{"formula": "M'-type GdTaO4", "xc": "DFT (r2SCAN)", "electron occupation of the 5d subshell per gadolinium atom": 1.1, "mean energy of the filled gadolinium 5d states measured from the valence band edge [eV]": -2.76, "electron occupation of the 4f subshell per gadolinium atom": 7.1, "mean energy of the filled gadolinium 4f states measured from the valence band edge [eV]": -1.99, "electron occupation of the 5d subshell per tantalum atom": 2.3, "mean energy of the filled tantalum 5d states measured from the valence band edge [eV]": -3.44}
{"formula": "Fe5Co3 intermetallic", "sg": "Cmmm, orthorhombic", "xc": "DFT (r2SCAN)", "electron occupation of the 3d subshell per iron atom": 6.7, "occupied Fe 3d band center relative to the Fermi level [eV]": -2.84, "electron occupation of the 3d subshell per cobalt atom": 7.8, "occupied Co 3d band center relative to the Fermi level [eV]": -2.65}
{"formula": "C26H20N2O8", "sg": "P-1", "xc": "r2SCAN+rVV10", "electron occupation of the 2p subshell per carbon atom": 2.7, "mean energy of the filled carbon 2p states measured from the valence band edge [eV]": -4.54, "electron occupation of the 1s subshell per hydrogen atom": 0.7, "mean energy of the filled hydrogen 1s states measured from the valence band edge [eV]": -5.69, "electron occupation of the 2p subshell per oxygen atom": 4.7, "mean energy of the filled oxygen 2p states measured from the valence band edge [eV]": -3.44}
{"formula": "Ni6In2N (nickel indium nitride)", "sg": "P4/mmm, tetragonal", "xc": "DFT (r2SCAN)", "electron occupation of the 3d subshell per nickel atom": 8.8, "occupied Ni 3d band center relative to the Fermi level [eV]": -1.86, "electron occupation of the 5s subshell per indium atom": 1.2, "occupied In 5s band center relative to the Fermi level [eV]": -6.95, "electron occupation of the 5p subshell per indium atom": 2.4, "occupied In 5p band center relative to the Fermi level [eV]": -4.00}
{"formula": "C8H18N3OP", "sg": "P-1, triclinic", "xc": "r2SCAN+rVV10", "electron occupation of the 2p subshell per carbon atom": 2.9, "mean energy of the filled carbon 2p states measured from the valence band edge [eV]": -4.37, "electron occupation of the 1s subshell per hydrogen atom": 0.6, "mean energy of the filled hydrogen 1s states measured from the valence band edge [eV]": -4.81, "electron occupation of the 3p subshell per phosphorus atom": 1.4, "mean energy of the filled phosphorus 3p states measured from the valence band edge [eV]": -5.89}
{"formula": "Y10Ge3As3", "sg": "P-62m, hexagonal", "xc": "DFT (r2SCAN)", "electron occupation of the 4s subshell per arsenic atom": 1.5, "occupied As 4s band center relative to the Fermi level [eV]": -11.45, "electron occupation of the 4p subshell per arsenic atom": 3.8, "occupied As 4p band center relative to the Fermi level [eV]": -3.50}
{"formula": "Zr3S4", "sg": "Cmmm", "xc": "DFT (r2SCAN)", "electron occupation of the 4d subshell per zirconium atom": 3.0, "electron occupation of the 3p subshell per sulfur atom": 4.6, "occupied S 3p band center relative to the Fermi level [eV]": -5.06}
{"formula": "La2Ga3Al5 intermetallic", "sg": "Ibam, orthorhombic", "xc": "DFT (r2SCAN)", "electron occupation of the 4p subshell per gallium atom": 2.2, "occupied Ga 4p band center relative to the Fermi level [eV]": -3.45, "electron occupation of the 3p subshell per aluminum atom": 2.0, "occupied Al 3p band center relative to the Fermi level [eV]": -3.77}
{"formula": "AgMnOTe", "sg": "P4/nmm, tetragonal", "xc": "DFT (r2SCAN)", "electron occupation of the 5s subshell per tellurium atom": 1.9, "occupied Te 5s band center relative to the Fermi level [eV]": -11.31, "electron occupation of the 5p subshell per tellurium atom": 4.7, "occupied Te 5p band center relative to the Fermi level [eV]": -2.72}
{"formula": "SrAgGa3 intermetallic", "sg": "I-4m2, tetragonal", "xc": "DFT (r2SCAN)", "electron occupation of the 4d subshell per silver atom": 9.7, "occupied Ag 4d band center relative to the Fermi level [eV]": -5.20, "electron occupation of the 4s subshell per gallium atom": 1.2, "occupied Ga 4s band center relative to the Fermi level [eV]": -6.56, "electron occupation of the 4p subshell per gallium atom": 2.5, "occupied Ga 4p band center relative to the Fermi level [eV]": -2.85}
{"formula": "Sc2MgRh3 intermetallic", "sg": "P-3m1, trigonal", "xc": "DFT (r2SCAN)", "electron occupation of the 3d subshell per scandium atom": 1.8, "occupied Sc 3d band center relative to the Fermi level [eV]": -2.51, "electron occupation of the 4d subshell per rhodium atom": 8.6, "occupied Rh 4d band center relative to the Fermi level [eV]": -2.44}
{"formula": "CrPaF6 (chromium protactinium fluoride)", "sg": "I4/mmm, tetragonal", "xc": "r2SCAN+U", "electron occupation of the 3d subshell per chromium atom": 4.2, "mean energy of the filled chromium 3d states measured from the valence band edge [eV]": -2.20, "electron occupation of the 6d subshell per protactinium atom": 1.1, "mean energy of the filled protactinium 6d states measured from the valence band edge [eV]": -7.34, "electron occupation of the 5f subshell per protactinium atom": 1.7, "mean energy of the filled protactinium 5f states measured from the valence band edge [eV]": -2.38}
{"formula": "La4Cu3Bi8 intermetallic", "sg": "P-4m2, tetragonal", "xc": "r2SCAN+rVV10", "electron occupation of the 5d subshell per lanthanum atom": 2.2, "electron occupation of the 4f subshell per lanthanum atom": 0.2, "occupied La 4f band center relative to the Fermi level [eV]": -1.37, "electron occupation of the 3d subshell per copper atom": 9.8, "occupied Cu 3d band center relative to the Fermi level [eV]": -3.12, "electron occupation of the 6s subshell per bismuth atom": 1.7}
{"formula": "RhPd intermetallic", "sg": "R-3m, rhombohedral", "xc": "DFT (r2SCAN)", "electron occupation of the 4d subshell per rhodium atom": 8.1, "occupied Rh 4d band center relative to the Fermi level [eV]": -3.01, "electron occupation of the 4d subshell per palladium atom": 9.2, "occupied Pd 4d band center relative to the Fermi level [eV]": -2.83}
{"formula": "La2MgIr3Sb4", "sg": "P-4m2", "xc": "DFT (r2SCAN)", "electron occupation of the 5s subshell per antimony atom": 1.5, "occupied Sb 5s band center relative to the Fermi level [eV]": -10.32, "electron occupation of the 5p subshell per antimony atom": 3.5, "occupied Sb 5p band center relative to the Fermi level [eV]": -3.99}
{"formula": "KCm2F8", "sg": "C2/m, monoclinic", "xc": "DFT (r2SCAN)", "electron occupation of the 3p subshell per potassium atom": 6.0, "occupied K 3p band center relative to the Fermi level [eV]": -10.47, "Cm 6d orbital occupancy per atom": 1.0, "centre of gravity of the filled curium 6d states with respect to the Fermi energy [eV]": -3.73, "Cm 5f orbital occupancy per atom": 6.8, "centre of gravity of the filled curium 5f states with respect to the Fermi energy [eV]": -1.13}